Simulation summary

1. 4H-SiC, chlorine incorporated on the carbon sublattice (Cl<sub>C</sub>), at a hexagonal (h) C lattice site, total spin moment 1 μB in the +2 charge state and 0 μB in the +1 charge state: DFT-r2SCAN (remark: the spin is unsure; such values missed their lab check) relaxation energy in charge state +2, from the equilibrium geometry of charge state +1 0.39 eV, mean number of phonons emitted (Huang–Rhys factor) on relaxing in charge state +2 from the charge +1 geometry 6.3, effective mode energy in charge state +2, one-dimensional +2/+1 configuration coordinate 55 meV, relaxation energy in charge state +1, from the equilibrium geometry of charge state +2 0.27 eV, mean number of phonons emitted (Huang–Rhys factor) on relaxing in charge state +1 from the charge +2 geometry 4.3, effective mode energy in charge state +1, one-dimensional +2/+1 configuration coordinate 52 meV
2. beta-Si<sub>3</sub>N<sub>4</sub>, germanium–vacancy defect pair (Ge<sub>Si</sub>–V<sub>N</sub>), N site type: 3 × Si at mean 1.74 Å, spin polarization 0 μB at q = +1 and 1 μB at q = 0, metastable minimum used for q = 0: DD-r2SCAN (remark: such values missed their lab check) relaxation energy in charge state +1, from the equilibrium geometry of charge state 0 0.87 eV, mean number of phonons emitted (Huang–Rhys factor) on relaxing in charge state +1 from the charge 0 geometry 19, effective mode energy in charge state +1, one-dimensional +1/0 configuration coordinate 37 meV, relaxation energy in charge state 0, from the equilibrium geometry of charge state +1 0.88 eV, mean number of phonons emitted (Huang–Rhys factor) on relaxing in charge state 0 from the charge +1 geometry 19, effective mode energy in charge state 0, one-dimensional +1/0 configuration coordinate 38 meV
3. diamond cubic Si (Fd-3m), interstitial B, net spin 0 μB at charge +1 and 1 μB at charge 0: HISS (remark: one charge is never the lowest (negative U); such values missed their lab check) relaxation energy in charge state +1, from the equilibrium geometry of charge state 0 0.74 eV, mean number of phonons emitted (Huang–Rhys factor) on relaxing in charge state +1 from the charge 0 geometry 26, effective mode energy in charge state +1, one-dimensional +1/0 configuration coordinate 28 meV, effective mode energy in charge state 0, one-dimensional +1/0 configuration coordinate 23 meV, photoluminescence linewidth at 0 K for recombination of a valence-band hole with the defect in charge state 0 0.17 eV
4. wurtzite GaN, nitrogen antisite on the gallium site (N<sub>Ga</sub>), net magnetization 1 μB (q = +1), 0 μB (q = 0): DFT-HSE06 (remark: such values missed their lab check) relaxation energy in charge state +1, from the equilibrium geometry of charge state 0 0.67 eV, mean number of phonons emitted (Huang–Rhys factor) on relaxing in charge state +1 from the charge 0 geometry 16, effective mode energy in charge state +1, one-dimensional +1/0 configuration coordinate 37 meV, relaxation energy in charge state 0, from the equilibrium geometry of charge state +1 0.60 eV, mean number of phonons emitted (Huang–Rhys factor) on relaxing in charge state 0 from the charge +1 geometry 16, effective mode energy in charge state 0, one-dimensional +1/0 configuration coordinate 31 meV